* orthorhombic HoMn2O5 [Pbam]: r2SCAN+U n-type DOS effective mass 4.6 m_0, conduction-band effective DOS at 300 K 2.5e+20 per cm³, E(next same-spin CB) − E(lowest CB) 0.00 eV, hole mass 6.4 m_0, m_dh* 6.8 m_0, effective density of states at the valence band edge at 300 K 4.5e+20 per cm³